r2SCAN meta-GGA predicts that a S dopant on an O site (S_O) (next to 2 Ir and 1 Ni) in IrNiO4 (I41md) (1/16 substitution) has a mean density of states in a window of roughly ±0.4 eV centred on E_F of 0.435 states/eV per atom, a spin polarization near the Fermi level of 15.13 %, a net magnetic moment of the simulation cell (spin only) of 4.672 μB and a maximum atom-resolved spin moment of 1.353 μB.
vdW-DF gives a neutral C interstitial in Sc2AgGa (Fm-3m) (32-atom cell) a mean density of states in a window of roughly ±0.4 eV centred on E_F of 0.761 states/eV per atom.
TM predicts that a Sb dopant on a Co site (Sb_Co) (6-fold site) in Ti4Co7Ge6 (Im-3m) (1/14 substitution) has a mean density of states in a window of roughly ±0.4 eV centred on E_F of 0.957 states/eV per atom, a spin polarization near the Fermi level of 9.82 %, a net magnetic moment of the simulation cell (spin only) of 5.958 μB and a maximum atom-resolved spin moment of 0.406 μB.
r2SCAN+SOC gives Hf2ZrNbN4 (Pmm2) a mean density of states in a window of roughly ±0.4 eV centred on E_F of 0.317 states/eV per atom.
rMS-RPBEl gives a neutral missing Pt atom (v_Pt) (4-fold site) in Ba2Pt3PdGe4 (P-4m2) (calculated in a cell of 30 atoms) a mean density of states in a window of roughly ±0.4 eV centred on E_F of 0.537 states/eV per atom.
MVS predicts that Bi substituting for Te (site 2 of 3) in Zr2Ti2Se5Te3 (P1) (1 in 9) has a mean density of states in a window of roughly ±0.4 eV centred on E_F of 0.433 states/eV per atom.
rVV10 gives ZrTiTe4 (P2/m) a mean density of states in a window of roughly ±0.4 eV centred on E_F of 0.484 states/eV per atom.
r2SCAN+SOC gives a P dopant on a Sb site (P_Sb) (6-fold site) in YPd6Sb4 (P-6m2) (1/12 substitution) a mean density of states in a window of roughly ±0.4 eV centred on E_F of 0.425 states/eV per atom.
HSE06 hybrid DFT gives HfGe2 (hafnium digermanide) (C2/c) a mean density of states in a window of roughly ±0.4 eV centred on E_F of 0.239 states/eV per atom.
HSEsol predicts that substitutional Pb (Pb_Bi) in rhombohedral bismuth (1/32 substitution) (remark: doubtful) has a mean density of states in a window of roughly ±0.4 eV centred on E_F of 0.204 states/eV per atom.
v2-sregTM predicts that a neutral interstitial H atom (H_i) in Be12Au (I4/mmm) (calculated in a cell of 52 atoms) has a mean density of states in a window of roughly ±0.4 eV centred on E_F of 0.227 states/eV per atom.
GGA-PBEsol predicts that a Lu dopant on a La site (Lu_La) in LaAuBi2 (P4/nmm) (1/8 substitution) has a mean density of states in a window of roughly ±0.4 eV centred on E_F of 0.442 states/eV per atom.
r2SCAN meta-GGA predicts that a neutral interstitial O atom (O_i) in VMoIr6 (P-6m2) (calculated in a cell of 24 atoms) has a mean density of states in a window of roughly ±0.4 eV centred on E_F of 0.508 states/eV per atom.
r2SCAN meta-GGA gives neutral antisite Nb on the Te sublattice (Nb_Te) (site 2 of 3) in Nb4GaTe6Se2 (Imm2) (calculated in a cell of 26 atoms) a mean density of states in a window of roughly ±0.4 eV centred on E_F of 0.461 states/eV per atom.
optB88-vdW gives a P dopant on a S site (P_S) (site 1 of 3) in PtTa2S6 (C2/m) (1/18 substitution) a mean density of states in a window of roughly ±0.4 eV centred on E_F of 0.181 states/eV per atom.
GGA-PBEsol gives a neutral missing Sn atom (v_Sn) (site 2 of 5) in Sn5Ge9 (Cm) (calculated in a cell of 42 atoms) a mean density of states in a window of roughly ±0.4 eV centred on E_F of 0.248 states/eV per atom.
GGA-PBEsol gives Ti2PtPdGa2 (P-6m2) a mean density of states in a window of roughly ±0.4 eV centred on E_F of 0.666 states/eV per atom.
r2SCAN meta-GGA predicts that a Te dopant on an As site (Te_As) (site 1 of 2) in Y4As3Sb (Cmmm) (1/12 substitution) has a mean density of states in a window of roughly ±0.4 eV centred on E_F of 0.120 states/eV per atom.
GGA-PBEsol predicts that an As dopant on a S site (As_S) (site 2 of 4) in TaMoS2Te2 (P3m1) (1/12 substitution) has a mean density of states in a window of roughly ±0.4 eV centred on E_F of 0.604 states/eV per atom, a net magnetic moment of the simulation cell (spin only) of 0.000 μB and a maximum atom-resolved spin moment of 0.000 μB.
r2SCAN meta-GGA gives HfMoGe (P31m) a mean density of states in a window of roughly ±0.4 eV centred on E_F of 0.827 states/eV per atom.
r2SCAN meta-GGA predicts that Hf3Se (I-4) has a mean density of states in a window of roughly ±0.4 eV centred on E_F of 0.596 states/eV per atom.
DFT-LDA gives Zr2InC (R-3m) a mean density of states in a window of roughly ±0.4 eV centred on E_F of 0.372 states/eV per atom.
HSE06 hybrid DFT gives neutral antisite Ti on the Zn sublattice (Ti_Zn) in TiPtNiZn (I-4m2) (calculated in a cell of 32 atoms) (remark: doubtful: the average over energy may be far from the value at the Fermi level itself, and can even change the other way) a mean density of states in a window of roughly ±0.4 eV centred on E_F of 0.271 states/eV per atom.
optB88-vdW predicts that LaZr2NiN4 (Cmcm) has a mean density of states in a window of roughly ±0.4 eV centred on E_F of 0.390 states/eV per atom.
GGA-PBEsol predicts that Fr3Bi (Fm-3m) has a mean density of states in a window of roughly ±0.4 eV centred on E_F of 0.492 states/eV per atom.
MS-B86bl gives Ag substituting for In in ZrIn6 (Fm-3m) (1 in 24) a mean density of states in a window of roughly ±0.4 eV centred on E_F of 0.494 states/eV per atom.
r2SCAN meta-GGA predicts that Zr5NbBC4 (C2/m) has a mean density of states in a window of roughly ±0.4 eV centred on E_F of 0.306 states/eV per atom and a ΔE_mix vs. C2/m Zr5NbC5 and C2/m Zr5NbB5 of -26.06 meV/atom.
HSE06 hybrid DFT predicts that LaAl3Si (I4mm) has a mean density of states in a window of roughly ±0.4 eV centred on E_F of 0.352 states/eV per atom.
HSEsol gives W substituting for Nb in TaNbMo6 (P4/mmm) (1 in 4) a mean density of states in a window of roughly ±0.4 eV centred on E_F of 0.388 states/eV per atom.
r2SCAN meta-GGA predicts that Zr substituting for Ta (site 2 of 2) in TaNb3P4 (Cm) (1 in 4) (remark: doubtful: the average over energy may be far from the value at the Fermi level itself, and can even change the other way) has a mean density of states in a window of roughly ±0.4 eV centred on E_F of 0.346 states/eV per atom.
HSE06 hybrid DFT predicts that MgZnAl (P31m) has a mean density of states in a window of roughly ±0.4 eV centred on E_F of 0.272 states/eV per atom.
MS-B86bl predicts that FeNi2GeO6 (R3) has a mean density of states in a window of roughly ±0.4 eV centred on E_F of 0.263 states/eV per atom, a spin polarization near the Fermi level of 80.30 % and a maximum atom-resolved spin moment of 4.081 μB.